{"compound": "clean (110) surface of copper", "system": "surface Cu atom (bonded to 12 Cu; 2.5 Å below the surface's top heavy atom; one of 12 alike)", "method": "RPBE ΔSCF on r2SCAN+rVV10 geometries", "Cu 2p3/2 binding energy (referenced to the Fermi level, calibrated to one measured line) [eV]": 932.77, "Cu 2p3/2 core-level shift with respect to the substrate line [eV]": -0.04}